Simulation summary

Q: What does transition-state theory on r2SCAN+rVV10 give for the reaction Ru(tmm)(CO)3 → C7H5O3Ru* + H* (by C-H scission; Ru(tmm)(CO)3 = tricarbonyl(trimethylenemethane)ruthenium) at a full inhibitor layer of acetic acid (bound by AcOH → C2H3O* + O* + ½ H2; 3.9 per nm²), less one molecule per cell, on bare Mo(110) (1.54 nm² cell, gas at 10 Pa) (remark: not checked against measurements; assumes that the H is carried off; no path to this product was searched; with estimated vibrations)?
A: The lg(r_net / s⁻¹) per site, competing pathways excluded, T = 150 °C is -3.6, the lg(r_net / s⁻¹) per site, competing pathways excluded, T = 250 °C is -3.5 and the lg(r_net / s⁻¹) per site, competing pathways excluded, T = 350 °C is -3.4.

Task: estimate the transition-state theory on ωB97M-V//r2SCAN+rVV10 result for the reaction O-H* + GeCl4 → O-GeCl3* + HCl on amorphous Al2O3 with 7.2 OH per nm² (1.11 nm² cell, gas at 10 Pa) (remark: r2SCAN+rVV10 missed its lab check on sticking probabilities; includes a surface proton's move; one patch of a glass that a learned potential made; the slab has a lower form).
Answer: lg(r_net / s⁻¹) per site, competing pathways excluded, T = 150 °C 4.2, lg(r_net / s⁻¹) per site, competing pathways excluded, T = 250 °C 4.1, lg(r_net / s⁻¹) per site, competing pathways excluded, T = 350 °C 3.7 and lg(r_net / s⁻¹) per site, competing pathways excluded, T = 450 °C 3.2

Task: estimate the transition-state theory on optB88-vdW//r2SCAN+rVV10 result for the reaction [C5H13O2Si]* + HfCl4 → Cl* + [C5H13O2Si]HfCl3* at a full inhibitor layer of trimethoxy(propyl)silane (bound by Si(nPr)(OMe)3 + H* → SiC5H13O2* + CH4O; 2.3 per nm²), less one molecule per cell, on m-ZrO₂(-111) hydroxylated with 4.5 bridging OH nm⁻² (cell footprint 1.33 nm², gas pressure set to 10 Pa) (remark: not checked against measurements; other bonds change too; the product can fall back, so it assumes a further step that takes 1 s; with estimated vibrations).
Answer: lg(r_net / s⁻¹) per site, competing pathways excluded, T = 150 °C -25.5, lg(r_net / s⁻¹) per site, competing pathways excluded, T = 250 °C -19.8 and lg(r_net / s⁻¹) per site, competing pathways excluded, T = 350 °C -16.7

Q: What does transition-state theory on rev-vdW-DF2//r2SCAN+rVV10 give for the reaction O-H* + MoO2Cl2 → O-MoO2Cl* + HCl at a full inhibitor layer of tris(dimethylamino)(methyl)silane (bound by SiMe(NMe2)3 + H* → SiC5H15N2* + C2H7N; 1.4 per nm²), less one molecule per cell, on amorphous SiO2 with 4.1 OH per nm² (1.45 nm² cell, gas at 10 Pa) (remark: not checked against measurements; one patch of a glass that a learned potential made; the slab has a lower form; with estimated vibrations)?
A: The lg(r_net / s⁻¹) per site, competing pathways excluded, T = 250 °C is -1.2, the lg(r_net / s⁻¹) per site, competing pathways excluded, T = 400 °C is -1.2 and the lg(r_net / s⁻¹) per site, competing pathways excluded, T = 550 °C is -1.1.

Task: estimate the transition-state theory on r2SCAN+rVV10 result for the reaction Hf(OtBu)4 → Hf(OtBu)3* + OtBu* (Hf(OtBu)4 = tetrakis(tert-butoxo)hafnium) at a full inhibitor layer of ethanol (bound by EtOH → C2H5O* + ½ H2; 4.7 per nm²), less one molecule per cell, on bare (111) face of copper (cell footprint 1.48 nm², gas pressure set to 10 Pa) (remark: not checked against measurements; a product has no bond to the surface, and might desorb; includes a rearrangement of the surface; the inhibitors move aside, over an unknown barrier; with estimated vibrations).
Answer: lg(r_net / s⁻¹) per site, competing pathways excluded, T = 150 °C -11.3, lg(r_net / s⁻¹) per site, competing pathways excluded, T = 250 °C -10.0 and lg(r_net / s⁻¹) per site, competing pathways excluded, T = 350 °C -9.1

Task: estimate the transition-state theory on r2SCAN+rVV10 result for the reaction HfCp(NMe2)3 → Hf(C5H5)(NMe2)2* + NMe2* (HfCp(NMe2)3 = (cyclopentadienyl)tris(dimethylamido)hafnium) at a full inhibitor layer of pyridine (bound by pyridine → C5H4N* + ½ H2; 4.7 per nm²), less one molecule per cell, on bare (110) face of tungsten (cell footprint 1.48 nm², gas pressure set to 10 Pa) (remark: not checked against measurements; a structure isn't fully relaxed; from a constrained structure, not a true saddle; the final products' energy is unknown; the inhibitors move aside, over an unknown barrier; with estimated vibrations).
Answer: lg(r_net / s⁻¹) per site, competing pathways excluded, T = 150 °C -32.6, lg(r_net / s⁻¹) per site, competing pathways excluded, T = 250 °C -27.8 and lg(r_net / s⁻¹) per site, competing pathways excluded, T = 350 °C -24.4

Q: What does transition-state theory on optB88-vdW//r2SCAN+rVV10 give for the reaction Ru(tmm)(CO)3 → C7H5O3Ru* + H* (by C-H scission; Ru(tmm)(CO)3 = tricarbonyl(trimethylenemethane)ruthenium) at a full inhibitor layer of pivalic acid (bound by tBuCOOH → C5H9O2* + ½ H2; 3.8 per nm²) on bare Ru(0001) (1.57 nm² cell, gas at 10 Pa) (remark: not checked against measurements; assumes that the H is carried off; from a constrained structure, not a true saddle; the inhibitors move aside, over an unknown barrier; the top may be a constrained point on the way into the layer; with estimated vibrations)?
A: The lg(r_net / s⁻¹) per site, competing pathways excluded, T = 150 °C is -16.7, the lg(r_net / s⁻¹) per site, competing pathways excluded, T = 250 °C is -13.8 and the lg(r_net / s⁻¹) per site, competing pathways excluded, T = 350 °C is -11.9.

Task: estimate the transition-state theory on r2SCAN+rVV10 result for the reaction MoO2Cl* + H2 → (MoO2Cl·H2)* (with its H-H bond parted) on amorphous WO3 with 4.1 OH per nm² (a model of tungsten's native oxide), carrying the product of O-H* + MoO2Cl2 → O-MoO2Cl* + HCl (cell footprint 1.46 nm², gas pressure set to 10 Pa) (remark: not checked against measurements; a spin crossing wasn't calculated; one patch of a glass that a learned potential made; the path was followed in a higher electronic state; the precursor's own reaction is doubtful; the product can fall back, so it assumes a further step that takes 1 s; with estimated vibrations).
Answer: lg(r_net / s⁻¹) per site, competing pathways excluded, T = 150 °C -17.9, lg(r_net / s⁻¹) per site, competing pathways excluded, T = 250 °C -14.0, lg(r_net / s⁻¹) per site, competing pathways excluded, T = 350 °C -11.3 and lg(r_net / s⁻¹) per site, competing pathways excluded, T = 450 °C -10.1

Q: What does transition-state theory on optB88-vdW//r2SCAN+rVV10 give for the reaction Ru(tmm)(CO)3 → Ru(tmm)(CO)2* + CO (Ru(tmm)(CO)3 = tricarbonyl(trimethylenemethane)ruthenium) at a full inhibitor layer of acetylacetone (enol) (bound by Hacac + OH* → C5H7O2* + H2O; 2.0 per nm²), less one molecule per cell, on a-TiO₂ with a surface OH coverage of 4.1 per nm² (cell footprint 1.46 nm², gas pressure set to 10 Pa) (remark: not checked against measurements; from a constrained structure, not a true saddle; one patch of a glass that a learned potential made; with estimated vibrations)?
A: The lg(r_net / s⁻¹) per site, competing pathways excluded, T = 150 °C is -12.0, the lg(r_net / s⁻¹) per site, competing pathways excluded, T = 250 °C is -9.9 and the lg(r_net / s⁻¹) per site, competing pathways excluded, T = 350 °C is -8.4.

Task: estimate the transition-state theory on ωB97M-V//r2SCAN+rVV10 result for the reaction [C5H7O2]* + Ru(tmm)(CO)3 → [C5H7O2]Ru(tmm)(CO)2* + CO (Ru(tmm)(CO)3 = tricarbonyl(trimethylenemethane)ruthenium) at a full inhibitor layer of acetylacetone (enol) (bound by Hacac + OH* → C5H7O2* + H2O; 3.3 per nm²) on a-HfO₂ with a surface OH coverage of 6.7 per nm² (cell footprint 1.19 nm², gas pressure set to 10 Pa) (remark: not checked against measurements; one patch of a glass that a learned potential made; with estimated vibrations).
Answer: lg(r_net / s⁻¹) per site, competing pathways excluded, T = 150 °C -19.6, lg(r_net / s⁻¹) per site, competing pathways excluded, T = 250 °C -16.0 and lg(r_net / s⁻¹) per site, competing pathways excluded, T = 350 °C -13.5

Q: What does transition-state theory on optB88-vdW//r2SCAN+rVV10 give for the reaction [C4H3S]* + Ru(EtCp)2 → EtCp* + [C4H3S]Ru(EtCp)* (Ru(EtCp)2 = bis(ethylcyclopentadienyl)ruthenium) at a full inhibitor layer of thiophene (bound by thiophene → C4H3S* + ½ H2; 3.9 per nm²), less one molecule per cell, on clean TiN(100) surface (cell footprint 1.78 nm², gas pressure set to 10 Pa) (remark: not checked against measurements; from a constrained structure, not a true saddle; the final products' energy is unknown; with estimated vibrations)?
A: The lg(r_net / s⁻¹) per site, competing pathways excluded, T = 150 °C is -30.4, the lg(r_net / s⁻¹) per site, competing pathways excluded, T = 250 °C is -24.2 and the lg(r_net / s⁻¹) per site, competing pathways excluded, T = 350 °C is -20.4.

Q: What does transition-state theory on optB88-vdW//r2SCAN+rVV10 give for the reaction MoCl5 → MoCl4* + Cl* at a full inhibitor layer of (dimethylamino)trimethylsilane (bound by SiMe3(NMe2) → SiC3H9* + C2H6N*; 1.3 per nm²) on bare (001) face of TiSi₂ in the C54 structure (Strukturbericht notation) (cell footprint 1.57 nm², gas pressure set to 10 Pa) (remark: not checked against measurements; from a constrained structure, not a true saddle; other bonds change too; the product can fall back, so it assumes a further step that takes 1 s; the slab has a lower form; with estimated vibrations)?
A: The lg(r_net / s⁻¹) per site, competing pathways excluded, T = 250 °C is -1.6, the lg(r_net / s⁻¹) per site, competing pathways excluded, T = 400 °C is -0.9 and the lg(r_net / s⁻¹) per site, competing pathways excluded, T = 550 °C is -0.3.

Q: What does transition-state theory on HSE06-D3(BJ)//r2SCAN+rVV10 give for the reaction O-H* + MoO2Cl2 → O-MoO2Cl* + HCl at a full inhibitor layer of butanethiol (bound by BuSH + OH* → C4H9S* + H2O; 3.1 per nm²), less one molecule per cell, on a-Ta₂O₅ with a surface OH coverage of 4.7 per nm² (cell footprint 1.27 nm², gas pressure set to 10 Pa) (remark: not checked against measurements; an unconfirmed saddle; one patch of a glass that a learned potential made; the separated products may be too high; the slab has a lower form; with estimated vibrations)?
A: The lg(r_net / s⁻¹) per site, competing pathways excluded, T = 250 °C is 4.1, the lg(r_net / s⁻¹) per site, competing pathways excluded, T = 400 °C is 3.5 and the lg(r_net / s⁻¹) per site, competing pathways excluded, T = 550 °C is 2.9.

Task: estimate the transition-state theory on HSE06-D3(BJ)//r2SCAN+rVV10 result for the reaction Ti(NMe2)4 → Ti(NMe2)3* + NMe2* (with further changes of bonds; Ti(NMe2)4 = tetrakis(dimethylamido)titanium) on Cu2O(100) with 5.6 bridging OH per nm² (a model of copper's native oxide) (1.43 nm² cell, gas at 10 Pa) (remark: r2SCAN+rVV10 missed its lab check on sticking probabilities; other bonds change too; the product can fall back, so it assumes a further step that takes 1 s; with estimated vibrations).
Answer: lg(r_net / s⁻¹) per site, competing pathways excluded, T = 150 °C 0.9, lg(r_net / s⁻¹) per site, competing pathways excluded, T = 250 °C 0.0, lg(r_net / s⁻¹) per site, competing pathways excluded, T = 350 °C -1.0 and lg(r_net / s⁻¹) per site, competing pathways excluded, T = 450 °C -2.9

Task: estimate the transition-state theory on ωB97M-V//r2SCAN+rVV10 result for the reaction Ru(tmm)(CO)3 → Ru(tmm)(CO)2* + CO (Ru(tmm)(CO)3 = tricarbonyl(trimethylenemethane)ruthenium) on amorphous InGaZnO4 with 6.9 OH per nm² (1.16 nm² cell, gas at 10 Pa) (remark: r2SCAN+rVV10 missed its lab check on sticking probabilities; one patch of a glass that a learned potential made; the slab has a lower form; with estimated vibrations).
Answer: lg(r_net / s⁻¹) per site, competing pathways excluded, T = 150 °C -8.3, lg(r_net / s⁻¹) per site, competing pathways excluded, T = 250 °C -6.8, lg(r_net / s⁻¹) per site, competing pathways excluded, T = 350 °C -5.8 and lg(r_net / s⁻¹) per site, competing pathways excluded, T = 450 °C -5.0

Task: estimate the transition-state theory on ωB97M-V//r2SCAN+rVV10 result for the reaction N-H* + HfCp(NMe2)3 → N-Hf(C5H5)(NMe2)2* + HNMe2 (HfCp(NMe2)3 = (cyclopentadienyl)tris(dimethylamido)hafnium) at a full inhibitor layer of methanesulfonic acid (bound by MeSO3H + NH2* → CH3SO3* + NH3; 3.4 per nm²), less one molecule per cell, on a-Si₃N₄ with 4.3 NH₂/nm² and 4.3 NH/nm² (cell footprint 1.16 nm², gas pressure set to 10 Pa) (remark: not checked against measurements; a spectator ligand has slipped on or left its metal; its edge-sharing tetrahedra may be unusually reactive; no saddle was found; one patch of a glass that a learned potential made; the products lie above the transition state; the slab has a lower form; with estimated vibrations).
Answer: lg(r_net / s⁻¹) per site, competing pathways excluded, T = 150 °C -15.6, lg(r_net / s⁻¹) per site, competing pathways excluded, T = 250 °C -13.4 and lg(r_net / s⁻¹) per site, competing pathways excluded, T = 350 °C -12.0